Simulation summary

DFT (r2SCAN) gives orthorhombic Pd3InSn3Bi in Pmm2 (under 4.5 GPa) an electronic density of states near the Fermi level (within about 0.2 eV) of 0.363 states/eV per atom.
DFT (r2SCAN) gives full-Heusler MnCo2Ge ((001) in-plane biaxial strain of -0.8%) an electronic density of states near the Fermi level (within about 0.2 eV) of 0.316 states/eV per atom, a ⟨v_F⟩ of 5.401 10⁵ m/s, a spin polarization around the Fermi energy of 79.43 %, a highest spin magnetic moment among all atomic sites of 3.243 μ_B, a strain energy per atom of 1.431 meV/atom and a mean in-plane stress σ_∥ (positive = tensile) of -2.384 GPa. As measured, unstrained MnCo2Ge (Fm-3m) has an ordered moment of 3.61 μB (for Mn, spin moment, neutron scattering).
HISS gives TaTi2SiC4 in P3m1 (-3% biaxial strain in the (10-10) plane) an electronic density of states near the Fermi level (within about 0.2 eV) of 0.173 states/eV per atom, a strain energy per atom of 25.79 meV/atom and a mean in-plane stress σ_∥ (positive = tensile) of -11.19 GPa.
MS-PBEl predicts that hexagonal AuNiSn in P-62m ((11-20) biaxial strain, ε_∥ = +1.6%, ε_⊥ = 0) has an electronic density of states near the Fermi level (within about 0.2 eV) of 0.594 states/eV per atom.